{"compound": "gas-phase dissociation TiCl3(hfac)⁻ → TiCl2(hfac)⁻ + Cl", "system": "hfac: hexafluoroacetylacetonato", "method": "ωB97M-V//ωB97X-D3(BJ)", "remark": "not checked against measurements; far from the other functionals; spin-contaminated", "E_diss at 0 K [eV]": 3.11}
{"compound": "CO loss from the weakly bound gas-phase complex Ru(CO)4(PH3)⁻ to give Ru(CO)3(PH3)⁻", "method": "ωB97M-V//ωB97X-D3(BJ)", "remark": "not checked against measurements", "E_diss at 0 K [eV]": 0.62}
{"compound": "the gas-phase dissociation SnMe(NMe2)⁺ → SnMe + NMe2⁺ (rearranged)", "method": "ωB97M-V//ωB97X-D3(BJ)", "remark": "not checked against measurements", "E_diss at 0 K [eV]": 0.93}
{"compound": "the gas-phase dissociation Mn(iPr-amd)2⁻ → Mn(iPr-amd)⁻ + iPr-amd", "system": "iPr-amd: N,N'-diisopropylacetamidinato", "method": "ωB97M-V//ωB97X-D3(BJ)", "remark": "not checked against measurements; the ion is at best metastable", "E_diss at 0 K [eV]": 3.06}
{"compound": "gas-phase dissociation MoO2(NH2)(iPr-amd)⁺ → MoO(NH2)(iPr-amd) + O⁺", "system": "iPr-amd: N,N'-diisopropylacetamidinato", "method": "ωB97M-V//ωB97X-D3(BJ)", "remark": "not checked against measurements", "E_diss at 0 K [eV]": 11.57}
{"compound": "gas-phase dissociation Cu(OH)(iPr-amd)⁻ (rearranged) → Cu(OH)⁻ + iPr-amd", "system": "iPr-amd: N,N'-diisopropylacetamidinato", "method": "ωB97M-V//ωB97X-D3(BJ)", "remark": "not checked against measurements; the double hybrid and the other functionals disagree", "E_diss at 0 K [eV]": 4.15}
{"compound": "the gas-phase dissociation Nb(iPr)F4⁻ → NbF4⁻ + iPr", "method": "ωB97M-V//ωB97X-D3(BJ)", "remark": "not checked against measurements", "E_diss at 0 K [eV]": 2.06}
{"compound": "the gas-phase dissociation SbCl2(OSiMe3)⁺ → SbCl2 + OSiMe3⁺ (rearranged)", "method": "ωB97M-V//ωB97X-D3(BJ)", "remark": "not checked against measurements", "E_diss at 0 K [eV]": 0.59}
{"compound": "the gas-phase dissociation GaCl2(iPr-amd)⁻ → GaCl2 + iPr-amd⁻", "system": "iPr-amd: N,N'-diisopropylacetamidinato", "method": "ωB97M-V//ωB97X-D3(BJ)", "remark": "not checked against measurements", "E_diss at 0 K [eV]": 2.67}
{"compound": "gas-phase dissociation AlCl(NMe2)2⁺ → AlCl(NMe2) + NMe2⁺ (rearranged)", "method": "ωB97M-V//ωB97X-D3(BJ)", "remark": "not checked against measurements", "E_diss at 0 K [eV]": 1.81}
{"compound": "gas-phase dissociation VCl3(NMe2)⁺ → VCl3 + NMe2⁺ (rearranged)", "method": "ωB97M-V//ωB97X-D3(BJ)", "remark": "not checked against measurements; unsure, as CCSD(T) disagrees; the double hybrid and the other functionals disagree; the ion is at best metastable", "E_diss at 0 K [eV]": -0.29}
{"compound": "gas-phase dissociation In(OH)(Me-amd)2⁻ (rearranged) → In(OH)(Me-amd)⁻ + Me-amd", "system": "Me-amd: N,N'-dimethylacetamidinato", "method": "ωB97M-V//ωB97X-D3(BJ)", "remark": "not checked against measurements", "E_diss at 0 K [eV]": 1.61}
{"compound": "the gas-phase dissociation Ti(C5Me5)H3⁻ → TiH3 + C5Me5⁻", "method": "ωB97M-V//ωB97X-D3(BJ)", "remark": "not checked against measurements", "E_diss at 0 K [eV]": 3.63}